According to DFT (LDA), the (11-20) surface of Zn2SeTe [P3m1] (6.3 Å film) has an electron affinity of 3.83 eV. At the DFT (r2SCAN) level, trigonal Sn2CSi9 [P3] (remark: doubtful: the gap is so narrow that the bands may be inverted) shows an average electron effective mass of 0.33 m_e. According to DFT (PBEsol), orthorhombic CsKPdCl4 (cesium potassium palladium chloride) [Imma] has a ΔE_f of -1.43 eV per atom. According to r2SCAN+D3(BJ)-ATM, a neutral Hg-on-Se antisite (next to 4 Hg) in Cd3Hg2S3Se2 [R3m] (40-atom cell) (remark: doubtful) has a theoretical E_gap (HOMO-LUMO) of 0.071 eV. According to WC, the (101) surface of Bi2O2Se [I4/mmm] (11.1 Å film) (remark: doubtful: it includes the strain energy of another functional's geometry) has a γ_surf of 0.50 J/m2. According to DFT (PBE), the (10-10) surface plane of 2H-GaP (13.5 Å slab) has a γ_surf of 0.64 J/m2. In the lab, GaP (F-43m) shows a surface energy of 2.6 J/m² (single crystal, (100) face, indentation bend fracture). According to DFT (PBE), purple gold (AuAl2) has an electronic density of states near the Fermi level (within about 0.4 eV) of 0.320 states/eV per atom. According to DFT (PBE), a thin (010)-oriented layer of intermetallic NbMn (slab thickness ca. 11 Å, Miller indices {110} in the underlying cubic lattice, Ti substitution at the outermost Mn positions) has an E_vac − E_F of 4.64 eV. At the PBEsol0 level, Ga2PSb [P-4m2] shows a theoretical energy band gap of 1.47 eV. According to DFT (r2SCAN), Li2Sb2SeS3 [Pm] (remark: doubtful: the cell and its end members may not have kept one structure) has a mixing energy relative to LiSbS2 and LiSbSe2 in the P21/m structure of 7.850 meV atom⁻¹. At the DFT (PBEsol) level, the (010) surface plane of orthorhombic Al3AsSb2 [Imm2] (12.7 Å slab) shows an electron affinity of 4.34 eV. At the DFT (PBE) level, hexagonal Hg [P6/mmm] (remark: doubtful) shows an electronic density of states near the Fermi level (within about 0.4 eV) of 0.267 states/eV per atom.